Q: What does DFT (PBEsol) give for ZrSn3O8 in I-42m (remark: doubtful)?
A: The mean distance from the Sn site to its 4 nearest neighbours is 2.025 Å.

Task: estimate the DFT (PBE) result for SnO2 in C2/c.
Answer: mean distance from the Sn site to its 4 nearest neighbours 2.007 Å

Task: estimate the DFT (PBE) result for NbSnBi in Cc.
Answer: mean distance from the Sn site to its 4 nearest neighbours 2.985 Å

Q: What does DFT (PBE) give for Y2GeSnO7 in Cm?
A: The mean distance from the Sn site to its 4 nearest neighbours is 1.981 Å.

Q: What does DFT (r2SCAN) give for SnSiO4 in P21?
A: The mean distance from the Sn site to its 4 nearest neighbours is 1.931 Å.

Q: What does DFT (PBEsol) give for Ge2SnN4 in P21/m?
A: The mean distance from the Sn site to its 4 nearest neighbours is 2.018 Å.

Q: What does DFT (PBEsol) give for LaSn2TaO6 in C2/m?
A: The mean distance from the Sn site to its 4 nearest neighbours is 2.327 Å.

Task: estimate the DFT (PBEsol) result for Sn2CdHgTe4 in Cm.
Answer: mean distance from the Sn site to its 4 nearest neighbours 3.129 Å

Q: What does DFT (PBEsol) give for SnSi3 in Cm?
A: The mean distance from the Sn site to its 4 nearest neighbours is 2.586 Å.

Q: What does DFT (PBEsol) give for Sn2InAl3O8 in Cm?
A: The mean distance from the Sn site to its 4 nearest neighbours is 2.378 Å.

Q: What does DFT (PBEsol) give for Sn5Si7 in Cm?
A: The mean distance from the Sn site to its 4 nearest neighbours is 2.642 Å.

Q: What does DFT (PBEsol) give for Ge3Sn3N8 in Pm?
A: The mean distance from the Sn site to its 4 nearest neighbours is 2.029 Å.

Task: estimate the DFT (PBE) result for Ge3Sn in Cm.
Answer: mean distance from the Sn site to its 4 nearest neighbours 2.693 Å

Task: estimate the DFT (PBE) result for Sn3Si5 in Pm.
Answer: mean distance from the Sn site to its 4 nearest neighbours 2.690 Å

Task: estimate the DFT (PBEsol) result for SnC3O8 in C2.
Answer: mean distance from the Sn site to its 4 nearest neighbours 2.011 Å

Task: estimate the DFT (PBEsol) result for Ca2SnO4 (calcium orthostannate) in P21/c.
Answer: mean distance from the Sn site to its 4 nearest neighbours 1.997 Å

Q: What does DFT (PBE) give for GeSnO4 in P21?
A: The mean distance from the Sn site to its 4 nearest neighbours is 1.981 Å.

Q: What does DFT (PBEsol) give for SnSi2 in Cm?
A: The mean distance from the Sn site to its 4 nearest neighbours is 2.602 Å.

Task: estimate the DFT (PBE) result for SnPbTi2O6 in P4mm (remark: doubtful).
Answer: mean distance from the Sn site to its 4 nearest neighbours 2.345 Å